First-principles data

crystal	case	theory	remark	result
aqueous-phase ligand exchange between [Hf(OH)₄(H₂O)₂] and C₂H₅NO₂ yielding [Hf(C₂H₄NO₂)(OH)₃(H₂O)₂] + H₂O	ligand, in any protonation state: acetohydroxamate	ωB97M-V/SMD//B3LYP-D4 with no outer waters	not checked against measurements, and ωB97M-V/SMD's mean absolute error on binding constants is 8.1 log units	decadic logarithm of K_eq at 25 °C 6.1; standard free energy of reaction (ΔG°_r, 25 °C) -35.0 kJ/mol
MoF* + H* → Mo* + HF* step on the Si-terminated (110) facet of Mo₃Si	-	optB88-vdW//rev-vdW-DF2	this method puts whole depositions too far uphill	reaction energy for separately adsorbed reactants and products 1.50 eV